Calculated properties

Compound	Symmetry	Theory	Remark	Formation energy [eV per atom]
Ca<sub>2</sub>Co<sub>2</sub>O<sub>5</sub>	P4/mmm, tetragonal	PBEsol	not the ground state; doubtful	-1.86